DFT results

compound	space group	method	shortfall of the RPA's cohesive energy [eV per atom]
NaSbBrF3	R32	derived from diffusion Monte Carlo on cohesion (with LDA's fixed nodes) and from the RPA on formation and cohesion (on r2SCAN's orbitals)	0.15
zinc-blende BeS	F-43m	derived from diffusion Monte Carlo on cohesion (with LDA's fixed nodes) and from the RPA on formation and cohesion (on r2SCAN's orbitals)	0.11
stishovite (silica)	P42/mnm	derived from diffusion Monte Carlo on cohesion (with LDA's fixed nodes) and from the RPA on formation and cohesion (on r2SCAN's orbitals)	0.30